First-principles data

compound & symmetry & system & method & remark & conduction-band effective mass [mₑ] \\
\hline
monoclinic Mg$_2$ZnSn$_3$O$_6$ & No. 8 & - & hybrid DFT (HSE06) & - & 0.30 \\
PbZnTe2 & R3m & +2% biaxial strain in the (0001) plane & optB88-vdW & - & 0.22 \\
wolframite indium niobate & - & +1.6% [100] uniaxial strain & DFT (PBEsol) & - & 1.07 \\
SbS2 & C2/m & - & TASK & - & 0.68 \\
tetragonal CaInGaTe$_4$ & No. 82 & - & DFT (r2SCAN) & - & 0.26 \\
monoclinic MgPb$_2$SnTe$_4$ & No. 10 & - & DFT (r2SCAN) & doubtful & 0.23 \\
cubic perovskite cesium tantalate & - & - & rev-vdW-DF2 & - & 0.39 \\
cubic ZrSi$_5$N$_8$ & No. 216 & - & GLLB-SC & - & 0.55 \\
C4H8N2O2Se & P-1 & -1% biaxial strain in the (010) plane & rVV10 & doubtful & 3.70 \\
triclinic C$_8$H$_{10}$N$_2$O$_6$ & No. 1 & - & rVV10 & doubtful: the cell isn't fully relaxed & 4.95 \\
alpha-germanium selenide & No. 62 & - & DFT-LDA & doubtful & 0.24 \\
MgHgZnTe3 & Imm2 & +1.8% shear strain between [010] and [001] & DFT (r2SCAN) & - & 0.10 \\